Calculations on the complex formed by interstitial O and a Si-on-Ga substitution in beta-Ga2O3 (space group C2/m, monoclinic) (charge 0, spin 1/2, on the Ga site with 4 O at a mean 1.84 Å, about C1 symmetry, nucleus: O with 1 Si at 1.76 Å, 2 Ga at 1.92 to 2.02 Å and 1 O at 2.01 Å, 2.01 Å from the atom with the most spin) with DFT-HSE06 (remark: this charge is never the stable one) yield an isotropic hyperfine interaction with the oxygen-17 nucleus of -58.5 MHz, an anisotropic ¹⁷O hyperfine coupling constant b (A∥ = a + 2b) of -44.4 MHz, a Voronoi spin population of the atom of 0.245 electrons, a net s-electron spin within the atom's projector augmented-wave sphere of 0.009 electrons and a PAW-sphere p spin population of the atom of 0.219 electrons.

Calculations on As on Si's site next to F on O's site in alpha-quartz SiO2 (space group P3221) (charge +1, spin 1/2, about C1 symmetry, nucleus: O with 2 Si at 1.64 Å, 2.59 Å from the atom with the most spin) with r²SCAN on HSE06 geometries (remark: this charge is never the stable one; in a test radical the isotropic part was over 25% off the all-electron value) yield an isotropic hyperfine interaction with the oxygen-17 nucleus of -87.4 MHz and an anisotropic ¹⁷O hyperfine coupling constant b (A∥ = a + 2b) of -19.1 MHz.